Computed values

Crystal, Symmetry, System, Method, Remark, Result
Ga dangling bond (backed by three N) with added NH2 near the interface of HfO2 on GaN(0001), -, "0.7 Å deep in GaN, interface 1, Ga-face (0001) GaN/HfO2", HSE06 hybrid DFT, "one site in one model; the site was built around H, so may be tight; a lower structure may be missing; the passivant also bonds to other atoms; its depth differs with its charge; not checked against measurements", "passivation reaction energy (negative if exothermic) exchanging atoms with N2 molecules and H2 molecules (Fermi level at mid-gap of GaN) -1.43 eV; passivation reaction energy (negative if exothermic) from NH3, releasing 1/2 H2 (Fermi level at mid-gap of GaN) -0.31 eV"
Rh(CH2CHCH2)(CO)2 on the (100) surface of rhodium, -, -, rev-vdW-DF2, -, zero-point energy change on adsorption -0.07 eV; net Bader charge on the adsorbate -0.51 e; work function change on adsorption (one adsorbate per 1.16 nm²) -0.25 eV; highest harmonic wavenumber of the adsorbate 3103 cm-1
O_N substitutional defect at the (10-11) twin boundary in WC-type TaN, -, one impurity atom per 0.90 nm², RPBE, not checked against measurements, segregation energy from a substitutional site in bulk TaN (negative if bound) (most stable site) -0.63 eV
4H-SiC, "P6_3mc, #186", "Ge-O pair (GeSi–OC), lowest formation energy configuration for each q", r2SCAN meta-GGA, not checked against measurements, "relaxation volume (charge +2, Fermi level at the valence band top) 1.9 Å³; relaxation volume (charge +2, Fermi level at the conduction band bottom) 2.6 Å³; slope of the formation energy with tensile biaxial strain in the (001) plane (charge +2, Fermi level at the valence band top) -103 meV/%; slope of the formation energy with tensile strain under uniaxial stress along [100] (charge +2, Fermi level at the valence band top) -41 meV/%"
In-Zn-O in the amorphous phase (In:Zn at. ratio 1:2), -, "O atom (bonded to 1 In and 3 Zn; 3.13 Å from the defect) at an O vacancy with one H 4.2 Å away (charge -1; as H on metal; the missing O was bonded to 2 In and 2 Zn; the metals nearest to the vacant site are In at 1.6 Å, Zn at 2.0 Å, Zn at 2.5 Å, In at 3.1 Å and Zn at 3.3 Å)", LAK on r2SCAN geometries, "such values missed their lab check; a learned potential made the glass; it may ionize in a larger cell; metals trap two of the electrons, and in HSE06 such forms are almost never as stable as charge +1", quadrupole coupling C_Q of ¹⁷O -2.39 MHz
Ti2N, "P4_2/mnm, #136", "B interstitial migration, parallel to [001], where diffusion is fastest, B2H6 and H2 partial pressures of 1 bar each, dilute-solution approximation, ignoring compound formation", PBEsol + harmonic transition-state theory on rescaled r2SCAN geometries and vibrations, "not checked against measurements; one saddle of the network is mostly a move of host atoms, with an assumed prefactor; beyond the dilute limit, so only a formal value", log10 of the permeability in atoms/(m s) (100 °C) 14.2; log10 of the permeability in atoms/(m s) (400 °C) 20.0; log10 of the permeability in atoms/(m s) (800 °C) 22.8
N on O's site in a stack of amorphous HfO2 between Ru(0001) electrodes, -, "3-fold Hf-coordinated site in a-HfO2, 4.9 Å from the electrode's outermost plane at interface 1, 10.5×10¹³ cm⁻²", r2SCAN meta-GGA, one site in one model, "charge state at the electrode's Fermi level -1 e; number of Bader electrons that the electrode gains from the defect -0.39; Bader charge of the N atom -1.70 e; length of the N atom's shortest bond, to Hf 2.020 Å"
"breaking of the Ge-O bond in a cluster model of SiGe oxide, Ge(OH)F2-OSiH3, on reaction with H3PO4 in the aqueous phase", -, "microsolvated by 3 extra waters, 1 mol/L etchant, associative route", ωB97M-V/C-PCM//B3LYP-D4, this method missed its lab check, "Gibbs energy barrier at 25 °C (largest rise from the reactants or any minimum reached first, even off the path) 33.3 kJ/mol; log10 of the Eyring rate per bond in s⁻¹ (25 °C, 1 mol/L of etchant) 7.0"
gaseous Cu(nacnac)(N2), -, "name: (N,N'-dimethyl-2,4-pentanediiminato)(dinitrogen)copper", ωB97M-V//ωB97X-D3(BJ), not checked against measurements, vertical ionization energy 6.61 eV; adiabatic ionization energy 6.47 eV
amorphous In-Ga oxide (In:Ga = 1:2), -, "In atom (neighbours O at 2.08, 2.19, 2.19, 2.21, 2.27 and 2.47 Å; nearest metal Ga at 3.12 Å; 3.1 Å from the defect) at interstitial H (charge +1; as a hydroxyl; nearest metals Ga at 2.4 Å, In at 2.6 Å, In at 2.7 Å, In at 2.9 Å and Ga at 3.1 Å)", LAK ΔSCF on r2SCAN geometries, "not checked against measurements; a learned potential made the glass; without the cell's charged background, about 0.2 eV higher per unit of positive charge", core-level In 3d binding-energy shift (relative to its element's mean in the defect-free film) 0.26 eV
cubic Y2O3, Ia-3, "Ge on Y's site next to Si on Y's site, charge +2, on the Y site with 6 O at 2.25 to 2.33 Å", r2SCAN meta-GGA, such values missed their lab check, initial-state O 1s binding-energy shift from the perfect crystal (one atom 1.4 Å from the defect's centre) 0.80 eV; initial-state O 1s binding-energy shift from the perfect crystal (one atom 1.5 Å from the defect's centre) 1.03 eV; initial-state O 1s binding-energy shift from the perfect crystal (one atom 2.4 Å from the defect's centre) 1.00 eV; initial-state O 1s binding-energy shift from the perfect crystal (one atom 2.5 Å from the defect's centre) 1.04 eV; initial-state O 1s binding-energy shift from the perfect crystal (mean over 2 atoms 2.7 Å from the defect's centre) 1.48 eV; initial-state O 1s binding-energy shift from the perfect crystal (one atom 3.4 Å from the defect's centre) -0.02 eV
third transition state in the aqueous cleavage of the Si-H bond of SiH(GeH3)2-H (a cluster model of SiGe) by water (helped by NH3), -, "3 further explicit waters, etchant at 1 mol/L, associative path; at this point: H transfer", B3LYP-D4/C-PCM, -, Si-H distance (bond to the leaving group) 5.224 Å; magnitude of the imaginary frequency 1200 cm-1
"third intermediate of the wet etch of Si₃N₄ by aqueous H3PO4, for cleavage of the Si-N bond of the cluster Si(NH2)2(OH)-NHSiH3", -, "2 further explicit waters, etchant at 1 mol/L, associative path; at this point: adduct", ωB97M-V/SMD//B3LYP-D4, -, Si-N Wiberg bond order (bond to the leaving group) 0.47; intrinsic atomic orbital charge on the central Si 1.76 e; intrinsic atomic orbital charge on the leaving N -0.94 e
amorphous indium gallium zinc oxide with an atomic ratio of In:Ga:Zn = 2:3:1, -, "Zn atom (bonded to 5 O; 2.13 Å from the defect) at an O vacancy holding one H (charge -1; as H on metal; the missing O was bonded to 2 In, 1 Ga and 1 Zn; nearest metals In at 2.1 Å, Zn at 2.1 Å, Ga at 2.3 Å, In at 2.9 Å and Ga at 3.4 Å)", LAK on r2SCAN geometries, "such values missed their lab check; a learned potential made the glass; it may ionize in a larger cell; metals trap two of the electrons, and in HSE06 such forms are almost never as stable as charge +1", quadrupole coupling C_Q of ⁶⁷Zn -15.4 MHz
substitutional Pt at a lattice site 3.4 Å below the ferromagnetic Ni(100) surface, -, -, r2SCAN+rVV10 on rescaled rev-vdW-DF2 geometries, the same calculation in rev-vdW-DF2 missed its lab check on pure metals, "substitution energy (Pt taken from solid Pt, Ni returned to ferromagnetic solid Ni) -0.21 eV; segregation energy (from the like site 5.2 Å deep, negative if this site is favored) -0.01 eV"
H/Si(100)-(2×1) at 1 ML coverage (one H on each dimerized Si), -, "band of the Si-H stretch of SiH bonded to three Si (4 modes per cell) at the reacting site after the step Si-H* + Ru(EtCp)(dmpd) → Si-Ru(EtCp)* + Hdmpd (dmpd = 2,4-dimethylpentadienyl), 1.2 nm² per periodic cell", rev-vdW-DF2, the product may have lower forms, harmonic wavenumber (intensity-weighted mean) 2056 cm-1
gas-phase dissociative electron attachment e⁻ + La(OH)(OEt)2 → La(OEt)2⁻ + OH, -, -, r2SCAN-D4//ωB97X-D3(BJ), not checked against measurements, thermochemical threshold energy at 0 K 4.52 eV
H2 adsorbed on a silicon-terminated Mo3Si(110) slab precovered with 8.9 chlorine atoms per nm², -, slab cell with a surface area of 1.35 nm², optB88-vdW//rev-vdW-DF2, the same calculation in rev-vdW-DF2 missed its lab check on clean surfaces; it binds differently on the clean surface, change in adsorption energy from the clean surface (positive if weaker) 0.25 eV
gaseous SeBr2, -, name: selenium dibromide, binary-encounter-Bethe (BEB) theory on G0W0 levels//ωB97X-D3(BJ), this method missed its lab check, peak total electron-impact ionization cross section 13.0 Å²
m-ZrO2, -, "C-Sc pair (CO–ScZr), charge 0, spin 1/2, on the O site with 3 Zr at a mean 2.09 Å, about C1 symmetry, nucleus: Zr with 6 O at 2.11 to 2.29 Å and 1 C at 2.22 Å, 2.22 Å from the atom with the most spin", PBEsol on HSE06 geometries, this charge is never the stable one; the isotropic part is numerically unsure by about 3 MHz; the isotropic part lacks core polarization, isotropic ⁹¹Zr hyperfine coupling a -33.8 MHz
a shorted capacitor of polar (Pca21) Hf0.5Zr0.5O2 (001) between Ir(110) electrodes, -, "8 cation planes thick, ordered alloy, fcc Ir strained to fit the film, abrupt single-domain model, polarization counted from cubic fluorite", TASK on r2SCAN+rVV10 geometries, not checked against measurements, out-of-plane electric field in the film (negative if it opposes the polarization) 2.2 MV/cm
bare Cu(110), -, "ordered monolayer of the carboxylic acid C5H10O2 (R-COOH → RCOO* + ½ H2, R = butyl), 3.72 molecules per nm², 1 per cell", rev-vdW-DF2, not checked against measurements; a thicker slab binds a little more weakly, "reaction energy per molecule (from the uncoated surface and the gas, negative if favourable) -1.40 eV; reaction energy per area (from the uncoated surface and the gas, negative if favourable) -5.2 eV/nm²"
the reaction Ru(dmpd)2* + O* → Ru(dmpd)* + CH3C(CH2)CHC(CH3)CH2O* on Ru(0001) precovered with 5.0 O per nm², -, "1.59 nm² cell, dmpd: 2,4-dimethylpentadienyl", r2SCAN+rVV10//rev-vdW-DF2, "the same calculation in rev-vdW-DF2 missed its lab check on clean surfaces' barriers; the barrier may be far too high, as the path may not begin at the reactant's lowest pose; the path may rise further; only an estimate, as no saddle converged", activation barrier from the separately adsorbed reactants 1.24 eV
reaction intermediate for cleavage of the Ti–O bond in Ti(OH)3-OTi(OH)3 (TiO2 cluster model) by HF in aqueous solution, -, "3 further explicit waters, etchant at 1 mol/L, a path on which the metal first binds the new group; at this point: with the bond whole and a new group other than water on the metal", ωB97M-V/SMD//B3LYP-D4, -, Ti-O Wiberg bond order (bond to the leaving group) 0.83; intrinsic atomic orbital charge on the central Ti 1.52 e; intrinsic atomic orbital charge on the leaving O -0.75 e; Ti-F Wiberg bond order (new bond) 0.66